r2SCAN+U gives CrZnF5 (C2/c) a shear modulus of 35 GPa and a Young's modulus of 88 GPa.
r2SCAN, harmonic gives Ir4ThSr (F-43m) a lowest optical phonon at Γ (negative if imaginary) by r2SCAN of 67 cm⁻¹, a highest phonon at Γ without the LO shift by r2SCAN of 198 cm⁻¹, a lowest phonon among the waves that double the cell (negative if imaginary) by r2SCAN of 57 cm⁻¹, a most imaginary phonon (negative, or 0 if there is none) by r2SCAN of 0 cm⁻¹, a top of the phonon spectrum by r2SCAN of 198 cm⁻¹ and a mean phonon frequency by r2SCAN of 113 cm⁻¹.
r²SCAN predicts that the (010) surface of Si2N3H (Cmc21) has a surface energy of 2.0 J/m².
r2SCAN disordered spins gives Ga6FeGe2 (P-62m) (transition: Néel) a mean-field Néel temperature from disordered spins of 402 K.
r2SCANh gives wolframite-type scandium tantalate (P2/c) a volume of 12 Å³ per atom.
the RPA on formation and cohesion (on r2SCAN's orbitals) predicts that GaV2C MAX phase has a formation energy by the RPA of -0.559 eV per atom.
r²SCAN predicts that CuGeSiP3 (Cc) has a shear modulus of 62.8 GPa and a Young's modulus of 155 GPa.
In experiments on TaAl3 (phase not stated), the work function is 3 eV (1500 K, approximate). r²SCAN gives the (112) D022 tantalum trialuminide surface a work function of 4.4 eV.
r²SCAN gives V8Ni2O15 (C2/c) (transition: Curie) an energy of disordered spins above the order of 70 meV per spin, a share of their size that disordered spins keep of 95 % and a change of pressure as the spins disorder of 0.2 GPa.
GGA-PBEsol predicts that Ta2MnFe3 (P63/mmc) has a formation energy of -0.2 eV per atom.
r²SCAN gives Th6Mn23-type Co23Hf6 a formation energy of -0.2 eV per atom.
r²SCAN gives CeNa6O5 (I4mm) a density of 3.51 g/cm³, an energy above competing phases of 5 meV/atom and a cohesive energy of 4.06 eV/atom.
r2SCAN+rVV10 predicts that SrBi2O6 (P-31m) has a density of 7.03 g/cm³, an energy above competing phases of 34 meV/atom and a cohesive energy of 4.23 eV/atom.
r2SCAN+rVV10 gives La4SbSe3 (I4/mmm) a magnetic moment of 0.0 μB per atom.
HSE gives VCa6O8 (Fm-3m) a computed least direct gap of 3.04 eV, a density of 3.36 g/cm³ and an energy above competing phases of 21 meV/atom.
r²SCAN predicts that Sn2GaV2 (Cmce) has a density of 7.62 g/cm³, an energy above competing phases of 31 meV/atom, a cohesive energy of 3.88 eV/atom and a states at Fermi level of 0.30 per eV per atom.